We ran HISS on a Ge dangling bond (backed by two O and one Ge) with added NH2 near the interface of GeO2 on Ge(001) (model 2) (1.2 Å into the amorphous GeO2 from interface 1) (remark: one site in one model; shallow levels aren't counted; a lower structure may be missing; its depth differs with its charge) and found that its stable charge across the gap of Ge is 0.00 e.